Ru(0001), with a quarter layer of O in hcp hollows (2×2), O atom (bonded to C, and to Ru of the surface; accepting an H bond from O) of intact adsorbed acetylacetone (enol), coverage 0.99 per nm² | r²SCAN ΔSCF on r²SCAN+rVV10 geometries (remark: not checked against measurements) | core-level O 1s binding-energy shift (relative to O bonded to C in gaseous Hacac, after adding the adsorbate-free surface's work function): -0.49 eV | initial-state part of the O 1s shift (relative to O bonded to C in gaseous Hacac, after adding the adsorbate-free surface's work function): 2.18 eV | final-state (screening) part of the O 1s shift (relative to O bonded to C in gaseous Hacac, after adding the adsorbate-free surface's work function): -2.67 eV
free-standing α-Al2O3 in the corundum structure (R-3c, (10-10) slab, thickness = 12 cation layers), indexed on a 4.8 × 4.8 × 13.0 Å cell, at +2% biaxial strain, bare | r²SCAN+rVV10 (remark: not checked against measurements) | surface energy (mean of both faces, relative to the equally strained crystal): 2.6 J/m2 | energy relative to the bulk α (corundum, R-3c) phase without strain: 456.0 meV per cation | energy of the equally strained crystal that it was cut from relative to the bulk α (corundum, R-3c) phase without strain: 28.1 meV per cation | unsigned vacuum potential jump ΔV_vac between opposite faces: 0.00 eV
SiH3SiH* → SiH3* + SiH* on the Si-terminated TiSi(210) surface (b < c < a) | r²SCAN+rVV10//rev-vdW-DF2 (remark: not checked against measurements) | reaction energy relative to isolated adsorbed species, without coadsorbate interactions: 0.20 eV
clean hexagonal La2O3(0001), C atom (in C2H6N; bonded to 3 H and N, and to La of the surface; C-N 1.45 Å, C-surface La 3.11 Å) of the adsorbed product of the step Hf(NMe2)4 → Hf(NMe2)3* + NMe2*, coverage 0.83 per nm² | PBEsol ΔSCF on r²SCAN+rVV10 geometries (remark: its lab check passed, but had no case like this; the product may have lower forms; a little less sure, as it converged slowly) | C 1s binding energy (referenced to the vacuum level of the adsorbate-free surface, calibrated to one measured line): 290.20 eV
antipolar orthorhombic (Pbca) ZrO2 with Cd on 6.25% of the cation sites and compensating vacancies on 3.12% of the O sites, stress-free, one quasi-random Zr30Cd2O62 cell | HSE06 on r²SCAN+rVV10 geometries (remark: not checked against measurements) | calculated VBM–CBM gap (counting any defect levels): 4.7 eV
the reaction (Cp)* + O* → cyclo[CCHCHCHCH]* + OH* on Mo(111) | harmonic transition-state theory on optB88-vdW//rev-vdW-DF2 (remark: the same calculation in rev-vdW-DF2 missed its lab check on barriers; the barrier may be far too high, as the path may not begin at the reactant's lowest pose) | log10 of the forward rate constant in s⁻¹ at 200 °C, per site at unit coverages: -0.4 | log10 of the forward rate constant in s⁻¹ at 300 °C, per site at unit coverages: 1.9 | log10 of the forward rate constant in s⁻¹ at 400 °C, per site at unit coverages: 3.5 | 300 °C reverse rate constant per site at unit coverages, log10(k/s⁻¹): 7.0
the aqueous equilibrium [Fe(C2H3O2)(H2O)5]²⁺ + C2H3O2⁻ ⇌ [Fe(C2H3O2)2(H2O)4]⁺ + H2O, ligand, in any protonation state: acetate | PBE0-D3(BJ)/SMD//B3LYP-D4 with no outer waters (remark: the same calculation in ωB97M-V/SMD missed its lab check; the method's mean absolute error on like measurements is 8.8 log units) | log K for binding at 25 °C: 12.1
gaseous WCl5(OMe2), name: pentachloro(dimethyl ether)tungsten | ωB97M-V//ωB97X-D3(BJ) (remark: not checked against measurements; far from the other functionals) | ionisation energy (vertical): 8.47 eV | adiabatic ionisation energy: 8.27 eV | AEA: 3.38 eV | vertical electron detachment energy of the anion: 3.59 eV
amorphous Ga-Zn oxide (Ga:Zn = 1:5), O atom (bonded to 1 Ga and 3 Zn; to 1 Ga and 2 Zn without the defect; 3.67 Å from the defect) at an O vacancy (charge +2; the missing O was bonded to 4 Zn; nearest metals Zn at 2.4 Å, Zn at 2.5 Å, Zn at 2.5 Å, Zn at 2.7 Å and Zn at 3.6 Å) | r²SCAN (remark: not checked against measurements; a learned potential made the glass; without the cell's charged background, about 0.2 eV higher per unit of positive charge; with the core hole its sign may differ) | initial-state chemical shift of the O 1s binding energy from its mean in the defect-free film: 0.59 eV | O 1s binding energy shift in the initial-state approximation, relative to the same atom without the defect: 0.79 eV
Nb-substituted InGaZnO4 (R3m, 11.1% of the Zn sublattice, 1.4×10²¹ cm⁻³), crystal with Ga and Zn in separate layers, periodic array of neutral dopants, at the undoped r2SCAN lattice, no spin-orbit coupling | TASK on r²SCAN geometries (remark: not checked against measurements) | v_doped/v_undoped (band velocity at the Fermi surface, supercell folding corrected): 0.98 | unfolded spectral weight at the Fermi level: 94 % | Nb-derived fraction of the band at the Fermi level EF: 3.4 % | Fermi-surface band character from the original atom on the dopant site, before substitution: 0.8 %
beta-ZrF4 (-111), reaction Zr* + 4 F* + 2 Zn(C2H5)2(g) → Zr vacancy + ZrF2(C2H5)2(g) + 2 ZnF(C2H5)(g) at a top Zr atom (originally bonded to 6 F), 1.80 nm² cell | r²SCAN+rVV10 (remark: this method missed its lab check on which materials etch) | overall reaction energy per atom removed: 5.08 eV
non-crystalline In–Ga–Zn oxide with [In]:[Ga]:[Zn] = 5:1:3, Ga atom (bonded to 4 O; 3.24 Å from the defect) at an O vacancy holding one H (charge -1; as H on metal; the missing O was bonded to 1 Ga and 2 Zn; nearest metals Zn at 2.0 Å, Zn at 2.0 Å, Ga at 2.1 Å, In at 2.6 Å and Ga at 3.3 Å) | LAK on r²SCAN geometries (remark: such values missed their lab check; a learned potential made the glass; metals trap two of the electrons, and in HSE06 such forms are almost never as stable as charge +1) | ⁷¹Ga NMR quadrupolar coupling parameter C_Q: -9.7 MHz
pristine TiN(100), O atom (bonded to C; 5.3 Å above the adsorbate-free surface's top heavy atom) of intact adsorbed Mo(CO)6, coverage 0.86 per nm² | RPBE ΔSCF on r²SCAN+rVV10 geometries (remark: its lab check passed, but had no case like this; a charge-transfer final state, so the main line may lie higher) | O 1s core-level binding energy (CLBE, Fermi-level reference, aligned to one measured peak): 533.51 eV
amorphous Ga2O3, Ga atom (bonded to 5 O; 3.55 Å from the defect) at an O vacancy (charge 0; the missing O was bonded to 3 Ga; nearest metals Ga at 1.6 Å, Ga at 1.6 Å, Ga at 1.9 Å, Ga at 3.4 Å and Ga at 3.5 Å) | r²SCAN (remark: not checked against measurements; a learned potential made the glass; with the core hole its sign may differ) | initial-state chemical shift of the Ga 1s binding energy from its mean in the defect-free film: 0.30 eV | Ga 1s binding energy shift in the initial-state approximation, relative to the same atom without the defect: 0.24 eV
InGaZnO4 in the amorphous state, O atom (bonded to 2 In and 1 Ga; 3.61 Å from the defect) at an O vacancy (charge 0; the missing O was bonded to 3 In; nearest metals In at 1.7 Å, In at 1.8 Å, In at 2.1 Å, Zn at 3.1 Å and In at 3.2 Å) | LAK on r²SCAN geometries (remark: such values missed their lab check; a learned potential made the glass) | ¹⁷O NMR quadrupolar coupling parameter C_Q: 2.48 MHz
ScRhGe (scandium rhodium germanide) (Pnma), r2SCAN structure, axes b < a < c | HSE06 | Sharvin conductance per unit area through the (001) plane: 0.202 ×10¹⁵ S/m² | Sharvin conductance per unit area through the (100) plane: 0.181 ×10¹⁵ S/m² | Sharvin conductance per unit area through the (010) plane: 0.247 ×10¹⁵ S/m² | Sharvin conductance per unit area through the (110) plane: 0.229 ×10¹⁵ S/m² | Sharvin conductance per unit area through the (101) plane: 0.203 ×10¹⁵ S/m² | Sharvin conductance per unit area through the (011) plane: 0.247 ×10¹⁵ S/m²
a Ge dangling bond (backed by two Ge and one O) near the interface of Al2O3 on Ge(001), 0.3 Å into the Ge from interface 2, the lower (001) face of Ge against Al2O3, total charge 0, reaction: Ge• + H2 → Ge-H + H | HSE06 (remark: one path at one site in one model; the released atom ends up bonded, not free; an end point may not be fully relaxed; the path dips below its start; not checked against measurements) | energy change of the reaction (products minus reactants): 0.22 eV
Zr substitutional at the Mo site of freestanding single-layer 2H-MoS2 | HSE06 (remark: a lower bound, as the guest's own compounds aren't counted; not checked against measurements) | formation energy of the neutral defect (Mo-rich, Zr from hcp Zr): -0.15 eV | formation energy of the neutral defect (S-rich, Zr from hcp Zr): -3.07 eV
W/W via interface, bcc (110) on both sides, with 7 Cl atoms/nm² at the interface, listed from the bottom up, close-packed rows parallel | PBEsol (remark: the same calculation in r2SCAN missed its lab check; an idealized interface; a lower structure may exist) | interface-stack work of separation, weakest plane: 2.40 J/m2
(2×1) Si(100) with Br on every dimer atom, one each, etch step (*Si)2SiBr2 + Br2(g) → (*Si)SiBr3 + *SiBr (Br2 breaking the Si-Si back bond; once the site has reacted with 1 Br2), 1.18 nm² cell | HSE06-D3(BJ)//r²SCAN+rVV10 (remark: not checked against measurements; includes the strain of a crowded layer; one ligand starts as a bridge to another atom; other bonds change too) | reaction energy relative to the separated reactants: -0.63 eV
gas-phase dissociative electron attachment e⁻ + NiCp(allyl) → Ni(allyl)⁻ + Cp | ωB97M-V//ωB97X-D3(BJ) (remark: not checked against measurements) | thermodynamic threshold energy at 0 K: 3.18 eV
4H-SiC (P63mc), interstitial Ta, 4H polytype, charge 0, spin 1/2, about C3v symmetry, nucleus: Ta with 6 C at 2.19 to 2.36 Å and 6 Si at 2.25 to 2.48 Å, part of the defect and with the most spin | r²SCAN on HSE06 geometries | local spin population from Voronoi analysis: 0.366 electrons
the gas-phase dissociative electron attachment e⁻ + TeCl(OiPr) → TeCl + OiPr⁻ | r²SCAN-D4//ωB97X-D3(BJ) (remark: not checked against measurements) | thermodynamic threshold energy at 0 K: 0.49 eV
pristine rutile TiO2(110) after substitution of 2 Br for each of 5.2 O/nm², 1.15 nm² cell | r²SCAN+rVV10 (remark: a rebuilt layer, which a real surface needn't reach; sensitive to the slab's thickness) | change in the vacuum level from the unmodified surface, with potentials aligned deep in the slab: 0.87 eV